Formula & Space group & Case & Functional & Magnetic moment on the Sn atom [Bohr magnetons] \\
\hline
Co & Fm-3m, #225 & solute element Sn at the (111)-oriented free surface, Sn dopant occupying a surface Co lattice site in the middle of the terrace, one dopant per 7.3 Å step length, non-reconstructed (332) vicinal slab, 11.3 Å terraces, close-packed B-step with a triangular microfacet & r2SCAN+rVV10 on rescaled PBEsol geometries & 0.1 \\